Computed values

Compound; Space group; Method; Result
AgPdCrO4; Imma; HSE06; theoretical direct gap E_g^dir 1.57 eV
PdYF₅; P1̄, no. 2; r²SCAN; theoretical direct gap E_g^dir 1.92 eV
K4CdZnGe2; C2/m; HSE06; "theoretical direct gap E_g^dir 0.89 eV; theoretical band gap with SOC 0.53 eV"
Cu₂LuLaO₂S₂; P4mm, no. 99; HSE06; "theoretical direct gap E_g^dir 2.43 eV; theoretical band gap with SOC 2.43 eV"